PET-OMAD-S (machine-learned potential) gives Si4Ge3C [P-43m] an energy of mixing from SiC and SiGe in the F-43m structure of 223.2 meV/atom.